Calculated properties

- Ti2MnPd9 [No. 123]: r²SCAN net magnetic moment μ 0.4 μ_B/atom
- IOCl [No. 14]: r²SCAN+rVV10 energy spacing of the two uppermost valence bands 0.00 eV
- CsMnGe2Br8 [No. 2]: HSE06 size of the largest magnetic moment inside any manganese atomic sphere 3.97 μ_B
- Ir2Al3 [No. 164]: r²SCAN average Bader charge of Ir -3.16 e, average Bader charge of Al 2.11 e
- Y2Co3 [Immm]: r²SCAN maximum ρλ over the transport axes 53.3 ×10⁻¹⁶ Ω m²
- MgCuAu14 [No. 123]: r²SCAN mean Bader basin volume V_Bader of Mg 5.5 Å3, mean Bader basin volume V_Bader of Cu 11.7 Å3, mean Bader basin volume V_Bader of Au 18.3 Å3
- V2Ni3Ir4 [No. 12]: r²SCAN E_form -0.3 eV/atom
- Sr2SI2 [No. 166]: r²SCAN+rVV10 nearest-neighbour bond length d(Sr–S) 3.07 Å, nearest-neighbour bond length d(Sr–I) 3.23 Å